First-principles data

MnFeS3 (P21/m, monoclinic), (110)-oriented surface, 11.2 Å slab
functional: r2SCAN
net magnetic moment: 1.3 μB per atom

Mg3Cd3STe5 (P3m1, trigonal), indium-for-cadmium substitution (InCd) (next to 3 S and 1 Te), site fraction 1/12
functional: HSE06
remark: doubtful
calculated widest gap near the Fermi level: 0.406 eV
net spin moment of the cell: 0.500 μB
largest spin moment on one atom: 0.151 μB